DFT results

[HSE06 hybrid DFT] yttrium aluminum garnet (Y3Al5O12), scandium on the aluminum site, 16a site, CN = 6 (O), d_avg = 1.92 Å (remark: this charge state isn't settled): r_min(Sc–O), charge state q = +2 = 1.96 Å, displacement of Sc from the lattice site in charge state +2 = 0.29 Å, r_min(Sc–O), charge state q = 0 = 2.06 Å, displacement of Sc from the lattice site in charge state 0 = 0.00 Å